When InGaSb2 (space group P3m1, no. 156) (3:3 superlattice) is calculated with DFT (r2SCAN), the ρ is 5.542 g/cc, the mean nearest-neighbor separation is 2.727 Å, the a-axis lattice constant is 4.474 Å, the c is 22.20 Å, the In–neighbour distance averaged over the 4 closest atoms is 2.799 Å and the Ga–neighbour distance averaged over the 4 closest atoms is 2.706 Å. We ran vdW-DF-cx on a sheet of AsSbSe2Te (two layers, turned 180°, Se over As) and found that its calculated direct gap Eg,dir is 0.537 eV. We ran MACE-MPA-0 (machine-learned potential) on Sb2FeGaO6 (space group R3) (remark: not the ground state) and found that its c11 is 158.2 GPa, its c12 is 76.28 GPa, its c13 is 0.79 GPa, its c33 is 104.2 GPa and its c44 is 1.80 GPa. When an atomically thin sheet of B2CTe (two monolayers in the same orientation, boron above boron) is calculated with DFT (LDA), the N(E) within ~0.2 eV of EF is 0.210 states/eV per atom and the bilayer binding energy is 0.589 J m⁻². When Y2TaNbO8 (space group P-1, no. 2) (2:2 superlattice) is calculated with DFT-PBEsol, the mean atomic volume is 12.1 Å³/atom. We ran PET-OMat-S (machine-learned potential) on Hg4S3Se (space group Amm2) and found that its ΔHf is -0.14 eV/atom. When Pt2GeSi (space group Pmc21, no. 26) is calculated with DFT-PBEsol (remark: doubtful: it includes the strain energy of another functional's geometry), the ΔHf is -0.60 eV/atom. We ran rSCAN on 4H-Ag (space group P63/mmc, no. 194) (remark: doubtful) and found that its N(E) within ~0.4 eV of EF is 0.264 states/eV per atom. We ran DFT-PBE on Cr (space group Im-3m, no. 229) and found that its N(E) within ~0.4 eV of EF is 0.734 states/eV per atom, its Drude ħω_p (rms average over x, y and z) is 7.321 eV and its product of resistivity and electron mean free path, averaged over directions is 5.763 10⁻¹⁶ Ω m². We ran PET-OMat-S+D3(BJ) (machine-learned potential) on CaH2 (space group Fm-3m, no. 225) and found that its Hill shear modulus is 38.17 GPa, its VRH Young's modulus is 91.77 GPa, its c11 is 105.7 GPa, its c12 is 24.13 GPa, its c44 is 36.54 GPa and its Voigt-Reuss-Hill Poisson ratio ν_VRH is 0.202. We ran DFT-PBEsol on Fe2SbSe (space group P-6m2, no. 187) and found that its ΔHf is -0.03 eV/atom. We ran PET-MAD-S 1.6 (machine-learned potential) on HfTiSiGe (space group Pm, no. 6) and found that its compression modulus is 130 GPa.